Simulation summary

At the vdW-DF-C09 level, tetragonal Cu$_{2}$OSe (P$\bar{4}$m2, No. 115) (at a (001) biaxial strain of -1.6%, indices referred to the ordered structure's axes) shows a N(E) within ~0.4 eV of E$_{F}$ of 0.409 states/eV per atom.
At the PBE+rVV10L level, In$_{Al}$ in cubic AlPt$_{3}$ (site fraction 1/8) shows a N(E) within ~0.4 eV of E$_{F}$ of 0.619 states/eV per atom.
According to BLYP, As$_{P}$ in rhombohedral WTiCP (R3m, No. 160) (site fraction 1/7) has a N(E) within ~0.4 eV of E$_{F}$ of 0.501 states/eV per atom.
At the DFT (PBE) level, neutral H$_{i}$ in tetragonal Co$_{2}$TaSc (P4/mmm, No. 123) (32-atom simulation cell) shows a N(E) within ~0.4 eV of E$_{F}$ of 0.829 states/eV per atom, a spin polarisation of the electronic states near the Fermi level of 17.22 %, a total magnetic moment per cell of 14.35 μB and a maximum local spin moment of 1.039 μB.